TASK on r²SCAN geometries predicts that crystalline GaAlAs2 (P-4m2) with 3.4×10²⁰ cm⁻³ of Mg impurities at 3.12% Al-site occupancy (ordered alloy, periodically repeated neutral dopants, lattice constants fixed at the undoped r2SCAN values, no SOC) (remark: not checked against measurements) has a ΔEV on doping (host-core aligned) of 0.057 eV, a retained spectral weight at the valence band maximum (VBM) of 94 %, a VBM weight on Mg of 0.4 %, a doping-induced conduction band edge shift (aligned at the host cores) of 0.028 eV, a conduction-band-edge spectral weight after doping of 99 % and a proportion of the CBM wavefunction residing on Mg of 0.0 %. LAK + Landauer transport predicts that H at the Σ9 (114)[1-10] symmetric tilt grain boundary in fcc Cu (interstitial, 0.92 solute atoms/nm²) (remark: the same calculation in r2SCAN missed its lab check on pure metals' clean boundaries; a lower structure may exist; may not be converged) has an excess specific resistance relative to the clean boundary of 0.019 fΩ m², an area-normalized resistance of 0.141 fΩ m², a mean electron reflection probability of 13.7 % and a specific Landauer conductance (per unit area) of 0.9748 ×10¹⁵ S/m². r²SCAN with a full core hole gives an O atom (neighbours In at 2.10 Å (which has 5 O), In at 2.13 Å (5 O), In at 2.22 Å (6 O), In at 2.31 Å (6 O)) in amorphous In-Ga-Zn oxide (In:Ga:Zn = 2:3:1) (defect-free, quenched sample 2, 1 eV broadening, energy scale calibrated to ZnO's measured peak) (remark: such values missed their lab check; a learned potential made the glass) an O K-edge absorption onset at a cross section of 0.25 Mb of 531.92 eV, a centre of gravity of the oxygen K-edge X-ray absorption spectrum over 528–548 eV of 538.18 eV, an energy position of peak 1 of 3 in the O K-edge X-ray absorption near-edge structure of 533.1 eV, an O K-edge XAS peak position (peak 2 of 3) of 537.6 eV and a photon energy at the 3rd of 3 O K-edge absorption maxima of 544.9 eV. LAK on r²SCAN geometries gives an In atom (bonded to 5 O; to 6 O without the defect; 2.54 Å from the defect) at an O vacancy (charge +2; the missing O was bonded to 1 In and 3 Zn; nearest metals Zn at 1.9 Å, Zn at 2.1 Å, In at 2.5 Å, Zn at 2.6 Å and Zn at 3.1 Å) in a-In–Ga–Zn–O with cation ratio In:Ga:Zn = 2:1:3 (remark: such values missed their lab check, which had only other elements; a learned potential made the glass) a C_Q (e²qQ/h) of ¹¹⁵In of -88 MHz. HSE06//r²SCAN+rVV10 gives AlN(10-10) terminated by one NH2 per top Al and one H per top N, after NH2→Br substitution of 2.2 per nm² (0.93 nm² surface cell) a shift of the vacuum level from the unmodified surface, relative to the potential deep in the slab of 0.97 eV. r2SCAN gives the C–Zn complex (C_{i}–Zn_{Si}) in Si (μ_tot(q = 0) = 0 μB, μ_tot(q = -1) = 1 μB, q = 0 in a metastable atomic configuration) (remark: the same atoms are lower as another defect) a ΔQ (0/-1) of 0.76 amu^½ Å and a ΔR_max between charge states 0 and -1 of 0.09 Å. r2SCAN predicts that Bi substituting for Al at the Σ9 (221)[1-10] symmetric tilt grain boundary in fcc Al (boundary area 0.48 nm² per bismuth atom, laterally clamped tension normal to the boundary at 0 K, bicrystal with 80 sites, least width 5.6 Å, boundary spacing 14 Å, clean bicrystal length as gauge length, tension counted positive) has a normal stress under 0% tensile strain of -2.1 GPa and a normal stress under 3% tensile strain of 1.2 GPa. ωB97X-D3(BJ) gives the reactant complex of the gas-phase protolysis Mo(N(CH3)2)4 + CH3CH(CH3)OH → Mo(CH3CH(CH3)O)(N(CH3)2)3 + HN(CH3)2 (singlet) a r(H–N) for the bond made in the reaction of 1.92 Å and a Mayer bond order (MBO) of the H–N bond created during the reaction of 0.05. LAK on r²SCAN geometries gives an O atom (bonded to 2 In and 2 Ga at 1.88 to 2.27 Å) in amorphous ternary oxide containing indium and gallium in a mole ratio of 2 to 1 (sample 5, generated by quenching, no defect introduced) (remark: such values missed their lab check; a learned potential made the glass) a ¹⁷O C_Q of 1.38 MHz. LAK on r²SCAN geometries predicts that an O atom (bonded to 2 In and 1 Zn at 1.97 to 2.08 Å) in amorphous ternary oxide containing indium and zinc in a mole ratio of 1 to 1 (sample 5, generated by quenching, no defect introduced) (remark: such values missed their lab check; a learned potential made the glass) has a ¹⁷O C_Q of 2.46 MHz. r²SCAN with semicore states gives an O atom (bonded to 4 Zn at 1.89 to 2.04 Å) in amorphous In-Ga-Zn oxide (In:Ga:Zn = 5:1:6) (defect-free, quenched sample 7) (remark: such values missed their lab check; a learned potential made the glass) a ¹⁷O C_Q of 1.70 MHz. PBEsol on HSE06 geometries predicts that the vacancy–La complex (V_{O}–La_{Zr}) in zircon (ZrSiO4) (charge -2, spin 1/2, about Cs symmetry, nucleus: O with 1 Si at 1.72 Å and 2 Zr at 2.08 to 2.21 Å, 4.37 Å from the atom with the most spin, mean of 2 alike) has an isotropic ¹⁷O hyperfine constant A_iso of -19.0 MHz, a uniaxial hyperfine constant b of the oxygen-17 nucleus (A∥ = a + 2b) of -1.44 MHz and a Voronoi spin population of the atom of 0.014 electrons. r²SCAN+rVV10 gives monoclinic P21/c ZrO2 co-doped with Ba (3.12%) and Mo (3.12%) on the cation sublattice (fully relaxed Zr30BaMoO64 supercell, one special quasi-random structure) an angle between the a and c axes of the monoclinic cell (β) of 98.6 degrees and a volume per cation of 35.22 Å3. r²SCAN molecular dynamics gives the recoil ejection of AlCl from the surface of reconstructed amorphous Al2O3 with OH, then OH replaced by Cl at 5.4 per nm² (kick along the outward normal to the group fragment of 1 Al and 1 Cl as a whole with ligands that it shared with its neighbours, which has 3 Al-O and 1 Cl-Al bonds to the surface and whose Al lies 3.80 Å below the highest atom, 1.11 nm² cell at 0 K) (remark: not checked against measurements; a weaker kick already tears the group apart; a learned potential made the glass; the threshold for a recoil of one of its atoms alone could be quite different) a minimum recoil energy for ejection of 28.1 eV and a minimum recoil energy for ejection over the removal energy at frozen geometry of 2.29. optB88-vdW//rev-vdW-DF2 gives the dissociation of adsorbed Ni(CH2CHCH2)2 into adsorbed Ni(CH2CHCH2) and CH2CHCH2 on Si-terminated NiSi2(111) with 15.6 preadsorbed Ni atoms per nm² (surface cell area 1.15 nm²) (remark: the same calculation in rev-vdW-DF2 missed its lab check on clean surfaces' barriers; an earlier saddle may be higher; the top lies below the separated reactants or products) a reverse activation barrier from the separately adsorbed products of 0.12 eV and an apparent activation energy relative to the gas-phase reactant of -2.37 eV. LAK on r²SCAN geometries gives a Zn atom (bonded to 4 O; 3.03 Å from the defect) at interstitial H (charge -1; as H on metal; nearest metals Zn at 1.7 Å, Ga at 1.8 Å, Zn at 2.2 Å, Zn at 3.0 Å and Zn at 3.1 Å) in amorphous ternary oxide containing gallium and zinc in a mole ratio of 1 to 5 (remark: such values missed their lab check; a learned potential made the glass; usually not the lowest form at this charge) a QCC C_Q for Zn-67 of 14.6 MHz. ωB97X-D3(BJ) gives the reactant complex of the gas-phase ligand exchange InHCl2 + BH3 → InH2Cl + BH2Cl (singlet) an In–Cl distance (bond broken in the reaction) of 2.29 Å, an In-Cl MBO (bond broken on reaction) of 1.05, a B–H distance (bond broken in the reaction) of 1.29 Å, a B-H MBO (bond broken on reaction) of 0.59, a r(In–H) for the bond made in the reaction of 1.94 Å and a Mayer bond order (MBO) of the In–H bond created during the reaction of 0.35. one-shot HSE06 on r²SCAN+rVV10 orbitals and geometries predicts that a free-standing (001) slab of monoclinic (P21/c) HfO2 with 6 cation layers (2 × 1 lateral supercell, no passivation, Ba_Hf ×1 and V_O ×1 per 53 Å² cell, dopants in the mid-slab layers) (remark: not checked against measurements) has an energy of solution per Ba ion, rock-salt BaO taken up, monoclinic HfO2 given off of 2.275 eV per Ba. ωB97M-V/SMD//B3LYP-D4 with no outer waters gives [BaBr(H2O)7]+ (solvent: water) (distorted dodecahedral, singlet) an IAO partial charge of Ba of 1.82 e, a q_IAO(Br ligand) of -0.84 e, an average net charge per water ligand from IAO population analysis of 0.00 e and a max q_IAO(H) of 0.425 e. TASK gives V_Ga near the interface of pseudomorphic Al0.25Ga0.75N on GaN(0001) (4.2 Å into Al0.25Ga0.75N from interface 1, Ga-face (0001) GaN against Al0.25Ga0.75N, site bonded to 4 N) (remark: one site in one model; a metastable level in HSE06; the defect moves or rebonds away from this site; not converged with the cell's size; the same calculation in HSE06 missed its lab check) an energy of the +3/+2 transition level relative to the valence-band edge of GaN of 0.53 eV. one-shot HSE06 on r²SCAN+rVV10 orbitals and geometries predicts that a free-standing (-111) slab of monoclinic (P21/c) Hf0.5Zr0.5O2 with 6 cation layers (alternating Hf and Zr planes, bare slab, 2 Lu replacing Hf plus 1 O vacancy per 44 Å² in-plane cell, dopants in the topmost cation layer) (remark: not checked against measurements) has a solution energy of Lu taking up bixbyite Lu2O3 and giving off monoclinic HfO2 of -0.144 eV per Lu. rev-vdW-DF2 gives SnS2 (space group P-3m1) (1T, uniaxial stress, tensile along [0001], other stress components fully relaxed) a tensile stress (true) at 12.5% extension of 1.34 GPa, a tensile stress (true) at 15% extension of 1.31 GPa and a tensile stress (true) at 17.5% extension of 1.28 GPa. PBEsol on r²SCAN geometries gives Zn on Ta's site in Ta2C (space group P-3m1) (remark: not checked against measurements) a defect formation energy of dissolved Zn, chemical potentials fixed by bulk Zn and bulk Ta of 3.12 eV. TASK on r²SCAN geometries predicts that P6_3mc ZnO with a substitutional Ce_Zn concentration of 8.8×10²⁰ cm⁻³ (2.08% of Zn sites) (neutral dopants repeated periodically, r2SCAN lattice constants of the undoped host, site symmetry m (Cs), SOC neglected) (remark: not checked against measurements; another form is close in energy, and other methods may prefer it; the relaxation didn't fully converge) has a ΔEV on doping (host-core aligned) of -0.007 eV, a retained spectral weight at the valence band maximum (VBM) of 92 %, a VBM weight on Ce of 0.1 %, a valence band edge spin splitting (minority minus majority) of 0.000 eV, a doping-induced conduction band edge shift (aligned at the host cores) of 0.004 eV and a conduction-band-edge spectral weight after doping of 95 %.